DFT results

formula; system; method; remark; length of the new Hf-F bond in the product [Å]
bare amorphous HfO2; "etch step *Hf + *OH + HF(g) → *Hf-F + H2O(g) (HF turning OH into H2O; once the site has reacted with 1 HF), 1.19 nm² cell"; r2SCAN+rVV10; one patch of a glass that a learned potential made; 2.14